DFT results

harmonic transition-state theory on optB88-vdW//rev-vdW-DF2 run on reaction Rh(acac)(CO)2* → Rh(CH3C(O)CHC(CH2)O)(CO)2* + H* on Rh(211) precovered with 11.2 B per nm², 1.78 nm² cell, acac: acetylacetonate (remark: the same calculation in rev-vdW-DF2 missed its lab check on clean surfaces' barriers; may be too fast, as any rise to the separated fragments isn't counted) finished: log₁₀ of the surface reaction probability per collision from the gas phase at 300 °C = 0.0
harmonic transition-state theory on optB88-vdW//rev-vdW-DF2 run on the reaction ScCp2Cl* → Sc(cyclo[CCHCHCHCH])CpCl* + H* on Al/Sc-terminated Al3Sc(111) precovered with 6.9 Cl per nm², 2.03 nm² cell (remark: the same calculation in rev-vdW-DF2 missed its lab check on clean surfaces' barriers; any barrier to entering the layer is left out; may be too fast, as any rise to the separated fragments isn't counted) finished: log₁₀ of the reaction probability per gas-surface collision at 300 °C, without blocking by the layer = -4.0
harmonic transition-state theory on rev-vdW-DF2 run on dissociation of adsorbed Ta(CH3)3Cl2 into adsorbed Ta(CH2)(CH3)2Cl2 and H on the Cl-covered, Al-terminated Al3Ta(110) surface (7.2 Cl nm⁻²), periodic surface cell of 1.4 square nanometres (remark: this method missed its lab check on clean surfaces' barriers; the layer has a lower arrangement that the search missed; the surface itself rearranges; counts from the reactant's rearranged layer; may include a further rebuilding of the surface; a lower path may have been missed; may be too fast, as any rise to the separated fragments isn't counted) finished: log₁₀ of the reaction probability per gas-surface collision at 300 °C, without blocking by the layer = -11.6
harmonic transition-state theory on RPBE//rev-vdW-DF2 run on Ir(hfac)(CO)2* → Ir(hfac)(CO)* + CO* step on an iridium(211) surface precovered with 7.7 oxygen atoms per nm², 1.82 nm² cell, hfac: hexafluoroacetylacetonate (remark: the barrier may be far too high, as the path may not begin at the reactant's lowest pose; may be too fast, as any rise to the separated fragments isn't counted) finished: log₁₀ of the reaction probability per gas-surface collision at 300 °C, without blocking by the layer = -24.5
harmonic transition-state theory on r2SCAN+rVV10//rev-vdW-DF2 run on reaction Al(CH3)2Cl* → Al(CH3)Cl* + CH3* on Al/Ni-terminated NiAl(110) precovered with 2.4 dmap per nm², 1.64 nm² cell, dmap: 1-dimethylamino-2-propoxide (remark: the same calculation in rev-vdW-DF2 missed its lab check on clean surfaces' barriers; the layer has a lower arrangement that the search missed; the barrier may be too high, as the path starts above the reactants' lowest state; the layer rearranges into a higher form than its reference, and a lower one may exist; any barrier to entering the layer is left out; may be too fast, as any rise to the separated fragments isn't counted) finished: log₁₀ of the reaction probability per gas-surface collision at 300 °C, without blocking by the layer = -1.7
harmonic transition-state theory on r2SCAN+rVV10//rev-vdW-DF2 run on reaction MoCp(CO)2(NO)* → MoCp(CO)(NO)* + CO* on Mo(110) precovered with 9.1 CO per nm², periodic surface cell of 1.75 square nanometres (remark: the same calculation in rev-vdW-DF2 missed its lab check on clean surfaces' barriers; the barrier may be too high, as the path starts above the reactants' lowest state; any barrier to entering the layer is left out; may be too fast, as any rise to the separated fragments isn't counted) finished: log₁₀ of the reaction probability per gas-surface collision at 300 °C, without blocking by the layer = 0.0
harmonic transition-state theory on r2SCAN+rVV10//rev-vdW-DF2 run on dissociation of adsorbed HCOOH to adsorbed HCO and OH on the Ru(10-15) surface with C2H5 preadsorbed at a coverage of 5.9 nm⁻², periodic surface cell of 1.35 square nanometres (remark: the same calculation in rev-vdW-DF2 missed its lab check on clean surfaces' barriers; the layer has a lower arrangement that the search missed; the barrier may be too high, as the path starts above the reactants' lowest state; the layer rearranges into a higher form than its reference, and a lower one may exist; the search may have missed a lower arrangement of the layer; any barrier to entering the layer is left out) finished: log₁₀ of the reaction probability per gas-surface collision at 300 °C, without blocking by the layer = -5.0
harmonic transition-state theory on RPBE//rev-vdW-DF2 run on (hexafluoroacetylacetonato)(1,5-cyclooctadiene) Cu H-loss step Cu(hfac)(cod)* → Cu(cyclo[CCH2CH2CHCHCH2CH2CH])(hfac)* + H* on Al-terminated θ-CuAl2(001) precovered with 3.8 CH3 per nm², 1.83 nm² cell, cod: 1,5-cyclooctadiene, hfac: hexafluoroacetylacetonate (remark: the surface itself rearranges; the search may have missed a lower arrangement of the layer; the barrier may be too low, as DFT didn't follow the whole path; may be too fast, as any rise to the separated fragments isn't counted) finished: log₁₀ of the reaction probability per gas-surface collision at 300 °C, without blocking by the layer = -18.0
harmonic transition-state theory on optB88-vdW//rev-vdW-DF2 run on splitting of surface-bound SiH2Cl2 into adsorbed SiHCl2 and one hydrogen adatom on the silicon-terminated (112) face of tetragonal WSi2 precovered with 14.5 oxygen atoms per square nanometer, periodic surface cell of 1.24 square nanometres (remark: the same calculation in rev-vdW-DF2 missed its lab check on clean surfaces' barriers; the layer has a lower arrangement that the search missed; the barrier may be too high, as the path starts above the reactants' lowest state; the surface itself rearranges; the layer rearranges into a higher form than its reference, and a lower one may exist; may include a further rebuilding of the surface) finished: log₁₀ of the reaction probability per gas-surface collision at 300 °C, without blocking by the layer = -22.7
harmonic transition-state theory on optB88-vdW//rev-vdW-DF2 run on dissociation of adsorbed SiH2Cl2 into adsorbed SiHCl2 and H on the I-covered, Si-terminated Mo3Si(110) surface (5.9 I nm⁻²), periodic surface cell of 1.35 square nanometres (remark: the same calculation in rev-vdW-DF2 missed its lab check on clean surfaces' barriers; any barrier to entering the layer is left out) finished: log₁₀ of the reaction probability per gas-surface collision at 300 °C, without blocking by the layer = -11.1
harmonic transition-state theory on r2SCAN+rVV10//rev-vdW-DF2 run on reaction Ti(N(CH3)2)2Cl2* → Ti(N(CH3)2)Cl2* + N(CH3)2* on Al-terminated γ-TiAl(110) precovered with 6.6 H per nm², periodic surface cell of 1.37 square nanometres (remark: the same calculation in rev-vdW-DF2 missed its lab check on clean surfaces' barriers; the energy of spin polarization is rev-vdW-DF2's; counts from the reactant's rearranged layer; the slab's lower magnetic state isn't used; may be too fast, as any rise to the separated fragments isn't counted) finished: log₁₀ of the reaction probability per gas-surface collision at 300 °C, without blocking by the layer = 0.0
harmonic transition-state theory on r2SCAN+rVV10//rev-vdW-DF2 run on the reaction TiCl4* → TiCl3* + Cl* on Al-terminated Al3Ti(110) precovered with 17.1 H per nm², 1.4 nm² cell (remark: the same calculation in rev-vdW-DF2 missed its lab check on clean surfaces' barriers; the search may have missed a lower arrangement of the layer; may be too fast, as any rise to the separated fragments isn't counted) finished: log₁₀ of the reaction probability per gas-surface collision at 300 °C, without blocking by the layer = 0.0
harmonic transition-state theory on r2SCAN+rVV10//rev-vdW-DF2 run on the reaction ScCp3* → Sc(cyclo[CCHCHCHCH])Cp2* + H* on Sc/Si-terminated ScSi(010) (axes c < a < b) (remark: the same calculation in rev-vdW-DF2 missed its lab check on barriers) finished: log₁₀ of the surface reaction probability per collision from the gas phase at 300 °C = 0.0
harmonic transition-state theory on optB88-vdW//rev-vdW-DF2 run on dissociation of adsorbed Pt(CH2CHCH2)2 into adsorbed Pt(CH2CHCH2)(CH2CHCH) and adsorbed H on the Si-terminated (011) surface of PtSi (b < a < c setting) precovered with 17.7 Pt per nm², periodic surface cell of 1.58 square nanometres (remark: the same calculation in rev-vdW-DF2 missed its lab check on clean surfaces' barriers; DFT didn't follow the whole path; may be too fast, as any rise to the separated fragments isn't counted) finished: log₁₀ of the surface reaction probability per collision from the gas phase at 300 °C = 0.0
harmonic transition-state theory on rev-vdW-DF2 run on the reaction RuCl4* → RuCl3* + Cl* on Ru/Si-terminated CsCl-type RuSi(110) precovered with 12.3 H per nm², 0.97 nm² cell (remark: this method missed its lab check on clean surfaces' barriers; the saddle has no imaginary mode on a rigid slab; the layer rearranges into a higher form than its reference, and a lower one may exist; may be too fast, as any rise to the separated fragments isn't counted) finished: log₁₀ of the reaction probability per gas-surface collision at 300 °C, without blocking by the layer = 0.0
harmonic transition-state theory on optB88-vdW//rev-vdW-DF2 run on splitting of surface-bound MoF6 into adsorbed MoF5 and one fluorine adatom on the silicon-terminated (112) face of tetragonal MoSi2 precovered with 6.5 chlorine atoms per square nanometer, periodic surface cell of 1.24 square nanometres (remark: the same calculation in rev-vdW-DF2 missed its lab check on clean surfaces' barriers; the surface itself rearranges; the layer rearranges into a higher form than its reference, and a lower one may exist; may include a further rebuilding of the surface; any barrier to entering the layer is left out; may be too fast, as any rise to the separated fragments isn't counted) finished: log₁₀ of the reaction probability per gas-surface collision at 300 °C, without blocking by the layer = 0.0